## the fourth transition state in the aqueous cleavage of the Si-N bond of Si(NH2)3-NHSi(OH)3 (a cluster model of silicon nitride) by HF, 3 further explicit waters, etchant at 1 mol/L, associative path; at this point: Si-N breaks
B3LYP-D4/C-PCM results
Si–N(leaving group) distance: 2.454 angstrom
imaginary-mode frequency ν_i (magnitude): 130 cm-1